Computed values

WMoTe4 (Pm), +3% biaxial strain in the (001) plane by LDA → theoretical bandgap energy 0.0 eV
TiFeH2 (Cmmm), -2.4% biaxial strain in the (001) plane by PBE → net magnetic moment μ 0.0 μB per atom
Pb2FeNbO6 (lead iron niobium oxide) (P4/mmm, #123), biaxial ε_∥ = +2.4%, (001) plane by revPBE (remark: not the ground state) → net magnetic moment μ 0.4 μB per atom
Sn2Ge5Se7 (C2/m, #12), uniaxial strain ε = -3% along [001] by SevenNet-l3i5 (machine-learned potential) → volume per atom 24 A^3/atom
ordered Mg0.2Zn0.8S (R3m, #160), uniaxial strain ε = -3.6% along [11-20] by PBEsol → E_strained − E_unstrained 7.409 meV atom⁻¹, σ_uniaxial (tensile > 0) -3.240 GPa
Ce2SnPbO6 (cerium tin lead oxide) (R3, #146), biaxial ε_∥ = +2%, (0001) plane by PBEsol → volume per atom 17 A^3/atom
CoSi2 (P6/mmm) by PBE → crystallographic density D_x 5.095 g cm⁻³, avg. NN distance r_NN 2.435 Å, unit-cell edge length a 4.168 Å, lattice parameter c 2.493 Å, minimum Co–neighbor distance d_min 2.493 Å; vs experiment: CoSi2 (cubic, Fm-3m): density 4.95 g/cm³
SrZn2P2 (strontium zinc phosphide) (P-3m1, #164), [11-20]–[0001] shear strain: +3% by PBEsol → avg. NN distance r_NN 2.540 Å, shortest P–X distance (X in the first shell) 2.423 Å, longest P–X distance (X = first-shell neighbor) 2.500 Å